Calculations on LiSi2N3 (Cmc21) with r2SCAN yield an enthalpy of formation of -1.32 eV atom⁻¹.
Calculations on CaY5Bi6 (C2/m) with r2SCAN+rVV10 yield an enthalpy of formation of -1.10 eV atom⁻¹.
Calculations on ZrNbGa6 (P4/mmm) with r2SCAN yield an enthalpy of formation of -0.43 eV atom⁻¹.
With r2SCAN, we obtain for YNi9Si3 (C2/m) an enthalpy of formation of -0.47 eV atom⁻¹.
With r2SCAN, we obtain for LiSnF5 (C2/c) an enthalpy of formation of -2.85 eV atom⁻¹.
Calculations on In2(CN2)3 (R-3c) with HSE06 yield an enthalpy of formation of 0.07 eV atom⁻¹.
Calculations on SrZrGeO5 (C2/c) with r2SCAN yield an enthalpy of formation of -2.99 eV atom⁻¹.
With r2SCAN, we obtain for Mn2FeGe3 (Cmmm) an enthalpy of formation of -0.08 eV atom⁻¹.